Relaxed structures from a DFT study of a Si dangling bond (backed by three Si) near the interface of HfSiO4 on Si(001)

They can include metastable forms and reference structures, such as a clean host or a free molecule. Learned potentials proposed many of the starting structures, and made any amorphous part.

A reaction's end (H5Hf19O89Si123, net moment 1 μB), relaxed in r2SCAN:
236
Lattice="10.8885 0 0 0 10.8885 0 -1.2979 0.0441 32.6726" pbc="T T T"
O 1.187 3.936 0.085
O 3.577 6.827 0.075
O 9.24 1.442 0.151
Si 4.809 5.78 0.435
Si 0.249 5.239 0.462
H 10.015 8.439 0.523
Si 5.576 10.273 0.452
Si 8.097 2.516 0.627
Si 7.337 8.656 0.609
Si 10.378 0.384 0.669
Si 2.268 2.879 0.748
Si 2.53 7.936 0.724
Si 9.371 9.344 1.593
Si 6.47 1.248 1.748
Si 9.318 4.198 1.73
Si 6.426 6.865 1.811
Si 3.845 4.143 1.89
Si 3.808 9.546 1.856
Si 1.036 1.429 2.066
Si 1.102 6.73 2.079
Si 7.88 5.494 3.096
Si 7.844 0.017 3.237
Si 5.193 2.691 3.153
Si 2.448 10.891 3.246
Si 10.568 2.862 3.291
Si 5.103 8.16 3.276
Si 10.572 8.167 3.272
Si 2.513 5.421 3.377
Si 6.563 4.087 4.503
Si 3.806 1.387 4.575
Si 9.219 1.405 4.574
Si 9.184 6.814 4.582
Si 1.08 9.53 4.599
Si 6.509 9.527 4.597
Si 1.079 4.107 4.685
Si 3.816 6.827 4.697
Si 5.154 0.024 5.947
Si 10.604 0.038 5.924
Si 7.876 2.755 5.944
Si 5.216 5.433 5.944
Si 2.441 2.712 5.982
Si 10.575 5.487 5.968
Si 2.424 8.193 5.999
Si 7.857 8.17 5.967
Si 1.069 1.362 7.338
Si 6.516 1.39 7.298
Si 3.818 4.098 7.298
Si 9.237 4.105 7.33
Si 1.047 6.837 7.329
Si 6.525 6.803 7.35
Si 3.796 9.56 7.34
Si 9.243 9.556 7.283
Si 7.877 0.017 8.643
Si 2.439 5.467 8.642
Si 2.431 0.017 8.711
Si -0.289 2.741 8.689
Si 5.168 2.749 8.664
Si 7.89 5.456 8.715
Si -0.299 8.207 8.67
Si 5.15 8.18 8.695
Si 3.821 1.401 10.029
Si 9.21 1.371 10.027
Si 1.101 4.115 10.024
Si 3.766 6.818 10.044
Si 9.248 6.851 10.046
Si 6.538 9.55 10.037
Si 6.506 4.093 10.063
Si 1.06 9.529 10.057
Si 5.18 0.038 11.383
Si 7.844 2.703 11.418
Si 2.49 2.782 11.383
Si -0.257 5.491 11.371
Si 5.137 5.472 11.405
Si 2.415 8.168 11.431
Si 7.883 8.19 11.423
Si -0.322 10.896 11.377
Si 1.099 1.382 12.628
Si 9.241 4.119 12.661
Si 3.825 9.56 12.718
Si 6.483 1.358 12.845
Si 3.825 4.124 12.826
Si 1.063 6.809 12.825
Si 6.489 6.833 12.765
Si 9.228 9.559 12.801
Si -0.234 2.76 13.925
Si 2.435 0.045 14.002
Si 7.849 5.405 14.042
Si 5.163 8.249 14.141
Si 5.148 2.749 14.239
Si 2.464 5.479 14.203
Si -0.326 8.178 14.168
Si 7.845 10.867 14.21
Si 9.313 1.454 15.292
Si 1.048 4.042 15.415
Si 9.081 6.827 15.434
Si 1.146 9.572 15.403
Si 3.661 1.385 15.504
Si 6.597 4.08 15.575
Si 3.851 6.876 15.55
Si 6.516 9.5 15.685
Si -0.134 0.203 16.608
Si -0.504 5.307 16.584
Si 5.618 5.88 16.715
Si 8.352 2.973 16.79
Si 2.731 8.533 16.822
Si 4.891 10.797 16.824
Si 2.008 2.453 16.884
Si 7.314 7.55 16.889
O 9.357 4.206 17.25
O 0.894 1.283 17.377
O 3.842 9.647 17.527
H 9.975 10.343 17.624
O 0.317 6.186 17.674
O 5.348 0.829 18.108
O 8.192 2.046 18.093
H 5.245 5.524 18.106
O 2.063 8.216 18.284
O 2.372 2.996 18.364
O 7.617 7.547 18.503
Hf 0.567 7.176 19.311
O 3.137 0.654 19.614
Si 4.77 1.011 19.604
O -0.329 0.464 19.831
O 9.897 8.575 19.77
Hf 8.823 1.734 19.949
Hf 3.18 9.427 19.884
Hf 1.501 2.11 19.969
O 9.796 5.898 20.006
O -0.13 3.275 20.141
O 4.14 7.744 20.089
O 5.077 2.458 20.227
O 4.319 5.057 20.247
O 7.496 0.397 20.297
O 1.929 6.262 20.324
O 1.255 9.229 20.337
O 8.306 3.649 20.439
Hf 8.226 7.303 20.367
Si -0.245 9.856 20.503
O 5.187 10.548 20.47
Si 9.696 4.399 20.717
Si 3.501 6.38 20.733
Si 4.226 3.63 21.003
O 2.685 3.18 21.085
O 7.584 9.001 21.275
Si 6.606 10.376 21.439
O 7.028 6.238 21.657
O 1.372 0.962 21.876
O 3.154 9.772 22.046
O 9.32 1.677 22.098
O -0.642 9.919 22.065
O 9.936 4.741 22.293
O 3.607 6.579 22.314
O 9.279 7.373 22.35
O 4.886 3.892 22.496
O 6.9 0.586 22.649
O 5.722 9.26 22.607
Si 2.652 0.309 22.704
O 3.822 1.364 22.912
Si 8.007 1.687 23.114
Si 9.643 6.044 23.222
Hf 7.33 8.018 23.199
Hf -0.196 0.414 23.304
Hf 6.534 5.054 23.325
Hf 4.113 8.205 23.316
O 7.327 3.13 23.36
O 5.719 6.981 23.9
O 2.06 8.004 24.008
O 8.232 5.913 24.056
O 1.835 10.918 24.092
Hf 4.556 2.694 24.193
O 0.029 6.188 24.182
O 8.894 1.015 24.344
O 7.826 9.157 24.664
Si 1.33 6.829 24.874
O -0.246 10.037 24.945
O 5.671 1.323 25.007
O 3.943 9.236 25.149
O 5.606 4.394 25.164
O 2.434 5.679 25.206
O 2.993 3.125 25.322
Hf 1.723 9.448 25.708
Hf 8.853 10.343 25.79
Si 2.516 4.403 26.201
O 0.953 7.692 26.193
Si 5.906 1.112 26.57
Si 4.515 9.282 26.668
O 7.444 0.705 26.911
O -1.055 1.197 26.937
O 1.056 4.296 26.925
O 5.631 8.159 27.013
O 5.071 10.732 27.064
Hf 5.7 4.431 27.207
O 1.207 10.646 27.21
O 5.609 2.503 27.299
O 3.577 4.618 27.441
O 8.999 9.204 27.399
O 3.159 9.114 27.521
O 7.617 4.728 27.731
Si 0.208 0.794 27.806
O 1.136 2.033 28.378
O 5.17 6.169 28.633
Si 5.803 7.663 28.569
Hf 8.408 1.114 28.672
Hf 0.595 4.111 28.772
O 9.567 3.223 28.876
O 7.387 7.691 28.927
Si 8.476 8.906 28.892
O 3.564 0.874 29.022
Si 8.643 4.616 28.978
O -0.926 5.628 29.049
O -0.586 0.323 29.173
Si 2.328 1.711 29.543
O 5.254 3.83 29.538
O 4.941 8.623 29.541
O 7.837 10.28 29.453
O 1.618 5.727 29.632
Hf 3.329 9.814 29.636
Hf 3.675 5.058 29.697
O 7.171 2.089 29.776
O -1.09 8.522 29.817
O 2.411 3.318 29.885
O 1.621 8.777 29.911
O 7.727 4.565 30.325
Si 6.551 3.417 30.424
Hf 0.177 7.028 30.393
O 1.625 0.637 30.551
Hf 0.194 10.111 30.724
H 5.873 8.588 31.033
O 3.873 10.242 31.545
O 3.96 5.401 31.586
O -0.919 6.096 31.722
O 6.453 8.277 31.752
O 6.112 3.204 31.956
O -0.975 10.923 32.015
O 0.401 8.45 32.052
H 1.647 2.21 32.315

A reaction's end (H5Hf19O89Si123, net moment 1 μB), relaxed in r2SCAN:
236
Lattice="10.8885 0 0 0 10.8885 0 -1.2979 0.0441 32.6726" pbc="T T T"
O 9.264 1.445 0.148
O 1.227 3.948 0.078
O 3.642 6.856 0.109
H 7.728 5.943 0.26
Si 4.842 5.764 0.411
Si 0.262 5.228 0.463
Si 5.618 10.291 0.471
Si 8.124 2.522 0.634
Si 7.48 8.779 0.586
Si 10.372 0.369 0.702
Si 2.562 7.94 0.725
Si 2.309 2.901 0.757
Si 6.855 6.624 1.304
Si 6.49 1.28 1.776
Si 9.362 4.179 1.764
Si 3.84 9.56 1.849
Si 3.861 4.179 1.913
Si 9.221 9.608 1.92
Si 1.071 1.429 2.051
Si 1.114 6.746 2.059
Si 7.931 5.501 3.116
Si 5.21 2.724 3.163
Si 10.583 8.196 3.238
Si 2.482 0.02 3.251
Si 7.874 0.07 3.291
Si 10.617 2.852 3.305
Si 5.12 8.239 3.313
Si 2.519 5.454 3.387
Si 6.579 4.122 4.513
Si 3.83 1.413 4.585
Si 9.248 1.453 4.619
Si 9.215 6.845 4.582
Si 1.101 9.546 4.587
Si 6.532 9.568 4.631
Si 1.104 4.125 4.697
Si 3.851 6.852 4.691
Si 10.629 0.053 5.933
Si 5.165 0.055 5.973
Si 2.466 2.735 5.994
Si 7.899 2.802 5.965
Si 5.236 5.458 5.954
Si 10.597 5.512 5.973
Si 2.448 8.22 5.995
Si 7.884 8.194 5.977
Si 1.093 1.38 7.346
Si 6.54 1.423 7.312
Si 3.84 4.121 7.31
Si 9.258 4.141 7.348
Si 1.074 6.859 7.331
Si 9.268 9.577 7.295
Si 6.548 6.827 7.358
Si 3.811 9.583 7.35
Si 2.449 0.038 8.725
Si 7.899 0.041 8.651
Si -0.268 2.762 8.694
Si 5.19 2.774 8.678
Si 2.459 5.488 8.651
Si 7.908 5.483 8.731
Si -0.275 8.225 8.677
Si 5.17 8.202 8.701
Si 3.842 1.422 10.039
Si 9.231 1.393 10.035
Si 1.121 4.134 10.03
Si 6.558 9.572 10.042
Si 6.526 4.116 10.077
Si 3.787 6.838 10.051
Si 9.27 6.874 10.057
Si 1.079 9.548 10.066
Si -0.304 0.025 11.384
Si 5.199 0.057 11.391
Si 7.863 2.721 11.427
Si 2.508 2.8 11.39
Si -0.238 5.508 11.379
Si 5.154 5.492 11.415
Si 2.434 8.186 11.439
Si 7.901 8.212 11.43
Si 1.117 1.399 12.635
Si 9.26 4.136 12.669
Si 3.844 9.578 12.725
Si 3.842 4.141 12.834
Si 1.081 6.825 12.833
Si 6.507 6.852 12.771
Si 9.245 9.578 12.809
Si 6.501 1.375 12.854
Si -0.217 2.774 13.932
Si 2.452 0.06 14.009
Si 7.864 5.42 14.048
Si 5.179 8.265 14.147
Si 5.163 2.763 14.247
Si 2.479 5.492 14.21
Si -0.31 8.193 14.174
Si 7.861 10.883 14.219
Si 9.331 1.469 15.299
Si 1.064 4.054 15.424
Si 9.097 6.841 15.439
Si 1.162 9.586 15.408
Si 3.676 1.397 15.512
Si 6.613 4.093 15.58
Si 3.866 6.889 15.554
Si 6.531 9.514 15.692
Si -0.118 0.215 16.616
Si -0.492 5.317 16.588
Si 5.632 5.892 16.719
Si 8.365 2.985 16.797
Si 2.743 8.541 16.826
Si 4.903 10.804 16.829
Si 2.022 2.464 16.893
Si 7.327 7.562 16.89
O 9.369 4.218 17.257
O 0.908 1.295 17.391
O 3.855 9.653 17.531
H 9.988 10.352 17.626
O 0.33 6.196 17.677
O 5.359 0.833 18.115
O 8.201 2.055 18.098
H 5.26 5.538 18.111
O 2.073 8.224 18.287
O 2.385 3.006 18.375
O 7.626 7.553 18.505
Hf 0.574 7.184 19.316
O 3.142 0.654 19.616
Si 4.774 1.012 19.608
O -0.327 0.466 19.835
O 9.9 8.578 19.773
Hf 3.186 9.427 19.89
Hf 8.825 1.736 19.955
Hf 1.505 2.108 19.969
O 9.803 5.9 20.007
O -0.126 3.274 20.142
O 4.148 7.744 20.088
O 5.08 2.46 20.229
O 4.32 5.058 20.245
O 7.497 0.399 20.301
O 1.935 6.268 20.329
O 1.258 9.232 20.338
O 8.311 3.652 20.445
Hf 8.232 7.302 20.368
Si -0.242 9.858 20.506
O 5.189 10.548 20.475
Si 9.703 4.401 20.717
Si 3.507 6.382 20.733
Si 4.226 3.63 21.002
O 2.687 3.179 21.089
O 7.584 8.999 21.275
Si 6.609 10.374 21.442
O 7.03 6.236 21.656
O 1.375 0.958 21.88
O 9.324 1.675 22.103
O 3.155 9.765 22.05
O -0.64 9.917 22.068
O 9.945 4.741 22.294
O 3.615 6.58 22.314
O 9.28 7.371 22.351
O 4.889 3.891 22.493
O 5.721 9.256 22.611
Si 2.654 0.303 22.707
O 6.906 0.58 22.654
O 3.828 1.356 22.903
Si 8.012 1.681 23.121
Si 9.645 6.043 23.223
Hf 7.33 8.012 23.197
Hf -0.192 0.41 23.309
Hf 6.536 5.049 23.323
Hf 4.116 8.201 23.326
O 7.328 3.122 23.365
O 5.721 6.975 23.905
O 2.062 7.997 24.011
O 8.233 5.907 24.055
O 1.842 10.913 24.097
Hf 4.561 2.685 24.184
O 0.025 6.189 24.188
O 8.9 1.006 24.349
O 7.826 9.15 24.661
Si 1.333 6.82 24.875
O -0.24 10.025 24.945
O 5.669 1.312 25.002
O 5.604 4.387 25.157
O 2.429 5.661 25.197
O 3.941 9.22 25.169
O 2.99 3.106 25.305
Hf 1.724 9.438 25.715
Hf 8.857 10.325 25.792
Si 2.509 4.38 26.186
O 0.965 7.678 26.2
Si 5.904 1.103 26.564
Si 4.516 9.279 26.688
O 7.44 0.684 26.901
O -1.061 1.168 26.947
O 1.05 4.265 26.91
O 5.647 8.174 27.036
O 5.05 10.742 27.069
Hf 5.699 4.425 27.198
O 1.19 10.608 27.23
O 5.619 2.497 27.294
O 3.571 4.596 27.424
O 9.004 9.165 27.387
O 3.169 9.099 27.551
O 7.614 4.722 27.717
Si 0.195 0.762 27.824
O 1.12 2.004 28.386
O 5.163 6.155 28.614
Si 5.807 7.647 28.584
Hf 8.393 1.101 28.668
Hf 0.581 4.09 28.758
O 9.553 3.21 28.865
O 7.395 7.66 28.938
Si 8.477 8.882 28.881
Si 8.632 4.604 28.969
O -0.938 5.614 29.042
O 3.536 0.845 29.054
O -0.605 0.306 29.193
O 7.821 10.259 29.415
O 5.248 3.816 29.536
Si 2.3 1.69 29.566
O 1.596 5.716 29.607
O 4.962 8.594 29.583
Hf 3.653 5.031 29.661
Hf 3.348 9.785 29.666
O 7.162 2.074 29.78
O -1.088 8.511 29.811
O 2.39 3.303 29.872
O 1.625 8.779 29.928
O 7.717 4.555 30.314
Si 6.542 3.405 30.425
Hf 0.161 7.007 30.387
O 1.585 0.653 30.599
Hf 0.187 10.092 30.742
H 6.119 8.841 31.005
O 3.882 5.348 31.545
O 3.894 10.252 31.568
O -0.942 6.085 31.719
O 6.76 8.711 31.725
O 6.124 3.196 31.964
O 0.413 8.412 32.052
O -1.016 10.8 32.067
H 1.716 2.242 32.337

A reaction's end (H5Hf19O89Si123, net moment 1 μB), relaxed in r2SCAN:
236
Lattice="10.8885 0 0 0 10.8885 0 -1.2979 0.0441 32.6726" pbc="T T T"
O 3.578 6.833 0.046
O 9.242 1.449 0.132
O 1.214 3.966 0.058
Si 4.824 5.809 0.434
Si 0.244 5.241 0.456
Si 5.603 10.291 0.462
Si 8.107 2.527 0.624
Si 10.35 0.369 0.677
Si 2.279 2.907 0.749
Si 2.543 7.944 0.722
Si 7.379 8.718 0.691
Si 9.322 4.213 1.724
Si 6.471 1.28 1.757
Si 6.429 6.917 1.815
Si 3.842 4.18 1.898
Si 3.817 9.563 1.851
Si 9.193 9.59 1.87
Si 1.028 1.441 2.042
Si 1.096 6.749 2.055
Si 5.188 2.721 3.149
Si 7.877 5.519 3.08
Si 2.445 0.022 3.23
Si 10.55 8.195 3.219
Si 7.846 0.049 3.26
Si 10.56 2.869 3.286
Si 5.092 8.184 3.286
Si 2.496 5.452 3.381
Si 6.555 4.12 4.498
Si 3.797 1.411 4.568
Si 9.207 1.449 4.6
Si 9.18 6.841 4.561
Si 1.063 9.551 4.572
Si 6.488 9.56 4.608
Si 1.068 4.122 4.678
Si 3.799 6.854 4.704
Si 10.595 0.057 5.917
Si 5.204 5.457 5.941
Si 5.137 0.051 5.952
Si 2.433 2.733 5.977
Si 7.865 2.797 5.953
Si 10.566 5.513 5.955
Si 2.403 8.223 5.992
Si 7.85 8.195 5.957
Si 1.063 1.379 7.332
Si 6.505 1.419 7.298
Si 3.81 4.118 7.296
Si 9.228 4.14 7.332
Si 6.519 6.826 7.344
Si 1.035 6.86 7.323
Si 3.779 9.586 7.338
Si 9.235 9.575 7.279
Si 7.869 0.04 8.637
Si 2.429 5.489 8.636
Si 2.42 0.04 8.713
Si -0.297 2.763 8.681
Si 5.159 2.771 8.666
Si 7.88 5.483 8.717
Si -0.31 8.226 8.668
Si 5.14 8.202 8.687
Si 3.813 1.422 10.03
Si 9.204 1.392 10.022
Si 1.094 4.134 10.018
Si 3.759 6.837 10.038
Si 9.239 6.873 10.048
Si 6.529 9.571 10.031
Si 6.498 4.114 10.063
Si 1.051 9.548 10.055
Si -0.33 0.026 11.374
Si 5.172 0.057 11.382
Si 7.838 2.721 11.415
Si 2.482 2.801 11.382
Si -0.264 5.509 11.368
Si 5.128 5.492 11.403
Si 2.408 8.186 11.427
Si 7.873 8.212 11.421
Si 1.092 1.398 12.627
Si 9.236 4.134 12.659
Si 3.819 9.576 12.716
Si 6.477 1.374 12.844
Si 3.819 4.141 12.825
Si 1.058 6.824 12.822
Si 6.483 6.85 12.763
Si 9.221 9.578 12.799
Si -0.24 2.775 13.926
Si 2.429 0.059 14.002
Si 7.843 5.419 14.04
Si 5.157 8.264 14.138
Si 5.142 2.764 14.239
Si 2.457 5.493 14.202
Si -0.332 8.194 14.164
Si 7.839 10.884 14.21
Si 9.309 1.468 15.294
Si 1.045 4.052 15.417
Si 9.078 6.839 15.43
Si 1.141 9.584 15.403
Si 3.658 1.396 15.504
Si 3.847 6.889 15.546
Si 6.593 4.092 15.576
Si 6.513 9.512 15.683
Si -0.138 0.215 16.609
Si -0.509 5.318 16.581
Si 5.614 5.893 16.713
Si 8.349 2.985 16.795
Si 2.728 8.542 16.819
Si 4.888 10.805 16.822
Si 2.006 2.461 16.886
Si 7.313 7.56 16.885
O 9.351 4.221 17.252
O 0.89 1.293 17.38
O 3.84 9.654 17.526
H 9.969 10.356 17.624
O 0.315 6.197 17.67
O 5.35 0.831 18.109
O 8.197 2.058 18.101
H 5.24 5.54 18.105
O 2.065 8.221 18.284
O 2.374 2.997 18.369
O 7.621 7.55 18.5
Hf 0.574 7.176 19.311
O 3.142 0.651 19.619
Si 4.775 1.007 19.605
O -0.32 0.461 19.837
O 9.904 8.573 19.77
Hf 3.187 9.422 19.884
Hf 8.83 1.733 19.954
Hf 1.507 2.104 19.971
O 9.803 5.893 20.005
O -0.126 3.268 20.141
O 4.148 7.739 20.081
O 5.083 2.453 20.231
O 4.325 5.052 20.247
O 7.504 0.393 20.299
O 1.938 6.259 20.321
O 1.262 9.224 20.343
Hf 8.235 7.298 20.36
O 8.312 3.646 20.453
Si -0.238 9.852 20.506
O 5.194 10.544 20.469
Si 9.705 4.396 20.718
Si 3.509 6.377 20.729
Si 4.231 3.625 21.005
O 2.69 3.174 21.089
O 7.59 8.993 21.27
Si 6.614 10.369 21.437
O 7.038 6.231 21.653
O 1.381 0.953 21.885
O 3.165 9.764 22.049
O 9.329 1.669 22.106
O -0.636 9.911 22.068
O 9.955 4.737 22.293
O 3.618 6.58 22.31
O 9.288 7.366 22.347
O 4.894 3.887 22.496
O 5.73 9.25 22.606
Si 2.662 0.299 22.709
O 6.909 0.573 22.651
O 3.833 1.356 22.913
Si 8.015 1.672 23.121
Si 9.655 6.04 23.221
Hf 7.339 8.007 23.192
Hf -0.184 0.401 23.311
Hf 6.546 5.046 23.317
Hf 4.125 8.197 23.323
O 7.325 3.11 23.37
O 5.731 6.967 23.899
O 2.075 7.996 24.014
O 8.243 5.901 24.052
O 1.852 10.903 24.099
Hf 4.58 2.679 24.191
O 0.037 6.188 24.185
O 8.901 0.995 24.349
O 7.836 9.139 24.661
Si 1.341 6.82 24.877
O -0.231 10.018 24.948
O 5.68 1.3 25.011
O 5.62 4.388 25.162
O 2.442 5.665 25.202
O 3.971 9.203 25.175
O 3.023 3.116 25.329
Hf 1.75 9.432 25.718
Hf 8.867 10.316 25.788
Si 2.536 4.394 26.201
O 0.971 7.678 26.201
Si 5.914 1.094 26.574
Si 4.531 9.265 26.701
O 7.451 0.675 26.912
O -1.042 1.168 26.941
O 1.08 4.277 26.931
O 5.664 8.167 27.075
O 5.062 10.731 27.083
Hf 5.716 4.422 27.196
O 1.231 10.644 27.2
O 5.63 2.495 27.294
O 3.596 4.625 27.441
O 8.993 9.166 27.396
O 3.17 9.091 27.542
O 7.643 4.71 27.694
Si 0.227 0.777 27.809
O 1.147 2.016 28.397
Si 5.817 7.653 28.631
Hf 8.424 1.077 28.664
O 5.206 6.143 28.657
Hf 0.618 4.092 28.777
O 9.587 3.191 28.852
Si 8.671 4.582 28.933
Si 8.493 8.879 28.896
O -0.907 5.599 29.041
O 7.407 7.661 28.991
O 3.548 0.84 29.073
O -0.57 0.287 29.169
O 5.258 3.804 29.537
O 7.856 10.252 29.459
Si 2.322 1.695 29.584
O 1.636 5.716 29.645
O 4.934 8.567 29.609
Hf 3.69 5.051 29.695
Hf 3.368 9.773 29.684
O 7.18 2.052 29.764
O -1.066 8.498 29.81
O 2.428 3.311 29.892
O 1.631 8.775 29.943
O 7.744 4.526 30.277
Si 6.558 3.376 30.403
Hf 0.195 7.021 30.408
O 1.572 0.686 30.617
Hf 0.203 10.109 30.745
H 7.584 6.162 31.396
O 4.027 5.443 31.585
O 3.832 10.281 31.577
O -0.972 6.101 31.705
H 6.117 6.142 31.817
O 6.131 3.21 31.942
O -1.044 10.817 32.03
O 6.978 6.502 32.069
O 0.383 8.431 32.059
H 1.687 2.243 32.334

A reaction's end (H5Hf19O89Si123, net moment 1 μB), relaxed in r2SCAN:
236
Lattice="10.8885 0 0 0 10.8885 0 -1.2979 0.0441 32.6726" pbc="T T T"
H 7.303 10.297 0.012
O 9.266 1.468 0.15
O 1.204 3.951 0.077
O 3.592 6.842 0.057
Si 4.833 5.808 0.424
Si 0.252 5.242 0.454
Si 5.642 10.325 0.453
Si 8.115 2.535 0.629
Si 7.517 8.678 0.609
Si 10.379 0.39 0.686
Si 2.547 7.946 0.716
Si 2.293 2.909 0.753
Si 9.324 4.219 1.73
Si 6.487 1.296 1.777
Si 6.444 6.918 1.793
Si 3.819 9.565 1.838
Si 3.857 4.185 1.899
Si 9.244 9.602 1.887
Si 1.053 1.448 2.055
Si 1.107 6.746 2.057
Si 7.877 5.521 3.085
Si 2.457 0.015 3.237
Si 5.187 2.719 3.164
Si 10.572 8.188 3.237
Si 7.855 0.039 3.258
Si 10.575 2.877 3.286
Si 5.11 8.192 3.267
Si 2.51 5.453 3.381
Si 6.565 4.115 4.506
Si 3.801 1.406 4.578
Si 9.223 1.445 4.593
Si 9.186 6.838 4.566
Si 1.081 9.547 4.585
Si 6.497 9.559 4.609
Si 1.079 4.127 4.681
Si 3.823 6.857 4.691
Si 10.606 0.056 5.92
Si 5.214 5.457 5.941
Si 5.147 0.049 5.957
Si 2.439 2.733 5.981
Si 7.878 2.786 5.953
Si 10.574 5.511 5.959
Si 2.426 8.217 5.992
Si 7.858 8.195 5.959
Si 1.07 1.379 7.337
Si 6.517 1.414 7.302
Si 3.818 4.118 7.297
Si 9.239 4.134 7.332
Si 6.528 6.825 7.346
Si 1.05 6.858 7.322
Si 3.791 9.583 7.342
Si 9.243 9.576 7.28
Si 7.878 0.037 8.643
Si 2.439 5.487 8.639
Si 2.43 0.038 8.715
Si -0.289 2.76 8.686
Si 5.169 2.771 8.665
Si 7.89 5.479 8.716
Si -0.298 8.226 8.665
Si 5.152 8.2 8.692
Si 3.823 1.422 10.031
Si 9.211 1.391 10.026
Si 1.102 4.133 10.021
Si 3.768 6.837 10.041
Si 9.251 6.872 10.045
Si 6.539 9.569 10.036
Si 6.507 4.114 10.063
Si 1.06 9.548 10.056
Si -0.322 0.025 11.376
Si 5.181 0.057 11.383
Si 7.845 2.721 11.417
Si 2.491 2.8 11.383
Si -0.256 5.509 11.369
Si 5.137 5.491 11.405
Si 2.416 8.186 11.429
Si 7.884 8.209 11.422
Si 1.1 1.398 12.628
Si 9.243 4.136 12.66
Si 3.826 9.577 12.717
Si 6.485 1.375 12.846
Si 3.826 4.141 12.826
Si 1.065 6.825 12.824
Si 6.491 6.85 12.764
Si 9.229 9.577 12.801
Si -0.233 2.776 13.925
Si 2.437 0.06 14.003
Si 7.85 5.42 14.042
Si 5.165 8.265 14.14
Si 5.149 2.765 14.24
Si 2.465 5.495 14.203
Si -0.325 8.194 14.167
Si 7.846 10.884 14.211
Si 9.316 1.469 15.293
Si 1.05 4.055 15.417
Si 9.083 6.841 15.434
Si 1.148 9.586 15.403
Si 3.663 1.398 15.505
Si 3.853 6.891 15.548
Si 6.599 4.094 15.575
Si 6.518 9.514 15.686
Si -0.132 0.217 16.609
Si -0.503 5.319 16.584
Si 5.619 5.894 16.715
Si 8.354 2.986 16.793
Si 2.732 8.544 16.821
Si 4.893 10.808 16.824
Si 2.01 2.465 16.886
Si 7.317 7.562 16.889
O 9.357 4.22 17.252
O 0.896 1.296 17.381
O 3.844 9.657 17.527
H 9.975 10.357 17.623
O 0.318 6.197 17.674
O 5.352 0.836 18.111
O 8.196 2.058 18.097
H 5.245 5.539 18.106
O 2.066 8.225 18.283
O 2.377 3.004 18.367
O 7.621 7.555 18.504
Hf 0.572 7.183 19.312
O 3.142 0.658 19.617
Si 4.774 1.015 19.606
O -0.325 0.469 19.834
O 9.901 8.58 19.771
Hf 3.185 9.43 19.883
Hf 8.827 1.739 19.951
Hf 1.506 2.114 19.969
O 9.801 5.902 20.008
O -0.126 3.278 20.142
O 4.147 7.747 20.082
O 5.082 2.462 20.23
O 4.324 5.06 20.247
O 7.501 0.401 20.3
O 1.936 6.268 20.323
O 1.259 9.233 20.339
O 8.311 3.654 20.445
Hf 8.231 7.306 20.366
Si -0.241 9.86 20.504
O 5.192 10.552 20.472
Si 9.702 4.404 20.718
Si 3.508 6.385 20.729
Si 4.23 3.633 21.005
O 2.689 3.183 21.087
O 7.587 9.003 21.276
Si 6.612 10.378 21.441
O 7.032 6.241 21.657
O 1.379 0.964 21.879
O 3.16 9.771 22.048
O 9.326 1.68 22.102
O -0.638 9.922 22.067
O 9.945 4.745 22.294
O 3.617 6.587 22.31
O 9.284 7.375 22.352
O 4.89 3.895 22.497
O 5.725 9.261 22.611
Si 2.659 0.309 22.705
O 6.908 0.585 22.652
O 3.832 1.362 22.911
Si 8.013 1.686 23.118
Si 9.648 6.047 23.224
Hf 7.335 8.019 23.199
Hf -0.188 0.416 23.305
Hf 6.538 5.056 23.325
Hf 4.118 8.206 23.322
O 7.326 3.126 23.364
O 5.724 6.981 23.904
O 2.066 7.996 24.012
O 8.236 5.912 24.056
O 1.843 10.915 24.092
Hf 4.575 2.687 24.192
O 0.03 6.189 24.189
O 8.902 1.016 24.348
O 7.833 9.156 24.664
Si 1.336 6.821 24.88
O -0.236 10.033 24.944
O 5.684 1.312 25.009
O 5.616 4.392 25.165
O 2.435 5.667 25.21
O 3.942 9.228 25.167
O 3.011 3.116 25.32
Hf 1.726 9.442 25.706
Hf 8.862 10.34 25.79
Si 2.526 4.388 26.202
O 0.963 7.686 26.199
Si 5.912 1.103 26.573
Si 4.521 9.277 26.684
O 7.449 0.691 26.917
O -1.043 1.18 26.95
O 1.068 4.267 26.928
O 5.652 8.168 27.024
O 5.062 10.736 27.073
Hf 5.712 4.423 27.207
O 1.221 10.633 27.213
O 5.615 2.496 27.3
O 3.586 4.607 27.442
O 9.014 9.193 27.393
O 3.179 9.089 27.553
O 7.632 4.71 27.727
Si 0.22 0.775 27.819
O 1.15 2.009 28.401
O 5.186 6.155 28.62
Si 5.825 7.647 28.571
Hf 8.416 1.094 28.678
Hf 0.61 4.09 28.777
O 9.58 3.204 28.88
O 7.412 7.665 28.921
Si 8.494 8.887 28.884
Si 8.658 4.598 28.976
O -0.911 5.608 29.047
O 3.56 0.833 29.08
O -0.578 0.301 29.184
O 5.267 3.82 29.536
O 7.845 10.255 29.451
Si 2.328 1.689 29.584
O 1.629 5.712 29.632
O 4.984 8.59 29.577
Hf 3.687 5.044 29.695
Hf 3.356 9.764 29.661
O 7.178 2.072 29.779
O -1.072 8.507 29.808
O 2.427 3.302 29.896
O 1.627 8.768 29.924
O 7.741 4.549 30.321
Si 6.562 3.405 30.422
Hf 0.185 7.015 30.392
O 1.601 0.655 30.612
Hf 0.201 10.1 30.744
H 6.064 8.475 31.056
O 3.977 5.407 31.58
O 3.857 10.167 31.583
O -0.935 6.099 31.713
O 6.6 8.143 31.799
O 6.119 3.201 31.954
O -1.025 10.832 32.037
O 0.391 8.434 32.054
H 1.691 2.245 32.332
